Calculated properties

Q: What does PET-MAD-S 1.6 (machine-learned potential) give for Li4Al3GaSe8 (space group I-4m2)?
A: The compression modulus is 41 GPa.

Task: estimate the r²SCAN result for Sr2Ir2Sn (space group C2/c).
Answer: density of states N(E) averaged over approximately E_F ± 0.2 eV 0.214 states/eV per atom

Task: estimate the r²SCAN result for a neutral Se vacancy (5-fold site) in Ca6YSe8 (space group Fm-3m) (calculated in a cell of 30 atoms).
Answer: mean radial shift ⟨Δr⟩ of the defect's first neighbours (negative if inward) 0.210 Å and maximum displacement of a host atom from its unrelaxed position 0.335 Å

Task: estimate the r²SCAN result for the (110) surface of CoPd2Al3 (space group P4/mmm) (6.2 Å film) (remark: doubtful).
Answer: electron work function 4.82 eV